Computed values

Formula & System & Method & Remark & ¹⁷O NMR quadrupolar coupling parameter C_Q [MHz] \\
\hline
amorphous form of InGaZnO4 & O atom (bonded to 2 Ga and 1 Zn; 1.89 Å from the defect) at interstitial H (charge +1; as a hydroxyl; nearest metals Zn at 2.4 Å, Zn at 2.5 Å, Zn at 2.5 Å, In at 2.7 Å and Ga at 2.9 Å) & HSE06 on r2SCAN geometries & such values missed their lab check; a learned potential made the glass & 3.70 \\